Simulation summary

hybrid DFT (HSE06) predicts that the Nb_Zr–Cl_O pair in baddeleyite (zirconium oxide) (charge -1, spin 1/2, on the O site with 3 Zr at a mean 2.09 Å, about C1 symmetry, nucleus: O with 3 Zr at 2.05 to 2.16 Å, 3.42 Å from the atom with the most spin) has a principal ¹⁷O hyperfine value (smallest in size) of -2.48 MHz, a principal ¹⁷O hyperfine value (middle in size) of -2.65 MHz, a principal ¹⁷O hyperfine value (largest in size) of -7.85 MHz and a core-polarization part of the isotropic ¹⁷O hyperfine coupling of 1.29 MHz.